Task: estimate the DFT (r2SCAN) result for a Zn atom (bonded to 4 O; 3.28 Å from the defect) at an O vacancy (charge +2; the missing O was bonded to 1 In, 1 Ga and 1 Zn; nearest metals In at 2.6 Å, Zn at 2.7 Å, Zn at 2.8 Å, Ga at 2.9 Å and In at 3.1 Å) in non-crystalline InGaZnO4 formed by cooling at 270 kelvin per picosecond (remark: not checked against measurements; a learned potential made the glass; includes a lasting rearrangement of the glass; without the cell's charged background, about 0.2 eV higher per unit of positive charge; with the core hole its sign may differ).
Answer: initial-state chemical shift of the Zn 1s binding energy from its mean in the defect-free film 0.28 eV and initial-state Zn 1s core-level binding energy shift relative to the same atom in the defect-free structure 0.21 eV

Q: What does DFT (r2SCAN) give for a Zn atom (bonded to 4 O; 3.85 Å from the defect) at an O vacancy holding one H (charge -1; as H on metal; the missing O was bonded to 4 Zn; nearest metals Zn at 1.6 Å, Zn at 1.8 Å, Zn at 1.9 Å, Zn at 2.1 Å and Zn at 2.9 Å) in amorphous Ga-Zn mixed oxide with a molar Ga-to-Zn ratio of 1:2 (remark: not checked against measurements; a learned potential made the glass; it may ionize in a larger cell; metals trap two of the electrons, and in HSE06 such forms are almost never as stable as charge +1; without the cell's charged background, about 0.2 eV higher per unit of positive charge; with the core hole its sign may differ)?
A: The initial-state chemical shift of the Zn 1s binding energy from its mean in the defect-free film is -0.04 eV and the initial-state Zn 1s core-level binding energy shift relative to the same atom in the defect-free structure is 0.16 eV.

Task: estimate the DFT (r2SCAN) result for a Zn atom (bonded to 4 O; 3.12 Å from the defect) at interstitial H (charge -1; as a hydroxyl; nearest metals Zn at 2.5 Å, Zn at 2.5 Å, Zn at 2.5 Å, Zn at 2.6 Å and Zn at 3.1 Å) in amorphous oxide with a metal composition of In:Ga:Zn = 1:1:4 (remark: not checked against measurements; a learned potential made the glass; metals trap two of the electrons, and in HSE06 such forms are almost never as stable as charge +1; without the cell's charged background, about 0.2 eV higher per unit of positive charge; with the core hole its sign may differ).
Answer: initial-state chemical shift of the Zn 1s binding energy from its mean in the defect-free film -0.17 eV and initial-state Zn 1s core-level binding energy shift relative to the same atom in the defect-free structure 0.01 eV

Task: estimate the DFT (r2SCAN) result for a Zn atom (bonded to 4 O; 2.33 Å from the defect) at interstitial H (charge -1; as a hydroxyl; nearest metals Zn at 2.3 Å, Zn at 2.5 Å, In at 2.6 Å, In at 2.6 Å and In at 2.9 Å) in amorphous oxide with a metal composition of In:Ga:Zn = 3:1:2 (remark: not checked against measurements; a learned potential made the glass; it may ionize in a larger cell; metals trap two of the electrons, and in HSE06 such forms are almost never as stable as charge +1; without the cell's charged background, about 0.2 eV higher per unit of positive charge; with the core hole its sign may differ).
Answer: initial-state chemical shift of the Zn 1s binding energy from its mean in the defect-free film 0.09 eV and initial-state Zn 1s core-level binding energy shift relative to the same atom in the defect-free structure 0.11 eV